ordered SrZr$_{0.5}$Ti$_{0.5}$O$_{3}$ (space group Fm$\bar{3}$m), biaxial ε$_{∥}$ = -1%, (111) plane
functional: PBEsol
E(ε) − E(0): 2.744 meV/atom
direction-averaged in-plane stress σ$_{ip}$ (positive for tension): -3.189 GPa

MoSTe (space group Cm), +1.5% axial strain in the [001] direction
functional: PBE+D3(BJ)
E(ε) − E(0): 1.925 meV/atom
uniaxial tensile stress (negative in compression): 2.013 GPa